At the PBE+D3(BJ) level, monoclinic NbGaS$_4$ (space group P2/m) (-1.5% biaxial strain in the (100) plane, other dimensions held) shows a mean nearest-neighbour (NN) spacing of 2.403 angstrom, a shortest Ga–X distance (X in the first shell) of 2.374 angstrom and a maximum first-shell Ga–neighbour separation r$_{max}$ of 2.621 angstrom.
According to DFT (r2SCAN), Hf3TiO8 (space group P-4m2) (on the lattice of Hf3ZrO8) has a mean nearest-neighbour (NN) spacing of 2.026 angstrom and a ⟨d⟩ from the Ti site to its 4 NNs of 1.994 angstrom.